Formula  Symmetry  Case  Functional  Remark  Surface energy γ [J m⁻²]
orthorhombic cesium palladium hydride (Cs<sub>2</sub>PdH<sub>2</sub>)  Pnnm  (001) surface plane, 8.1 Å thin film  DFT-HSE06  -  0.2
monoclinic RuSbAs(010)  P2<sub>1</sub>/c  12.8 Å thin film  DFT (LDA)  doubtful: it includes the strain energy of another functional's geometry  1.5
tetragonal cesium rubidium calcium chloride (CsRbCaCl<sub>4</sub>)  I4mm  (100) surface plane, 5.3 Å thin film  PET-MAD-S 1.6 (machine-learned potential)  -  0.2
hexagonal intermetallic YScIr(10-10)  P-62m  6.1 Å thin film  DFT-r2SCAN  -  1.3
tetragonal zirconium tantalum germanide (Zr<sub>2</sub>TaGe<sub>2</sub>)  P4/mbm  (101) surface plane, 9.9 Å thin film  rVV10  doubtful: it includes the strain energy of another functional's geometry  2.2
CuSn2  Pnma  (100) surface, 8.0 Å film  PET-OMAD-S (machine-learned potential)  -  0.6
tetragonal calcium silver tin sulfide (CaAg<sub>2</sub>SnS<sub>4</sub>)  I-42m  (100) surface plane, 12.2 Å thin film  DFT-r2SCAN  -  0.7
orthorhombic magnesium rhodium silicide (MgRhSi<sub>2</sub>)  Cmcm  (010) surface plane, 4.5 Å thin film  HSE12s  doubtful: it includes the strain energy of another functional's geometry  1.4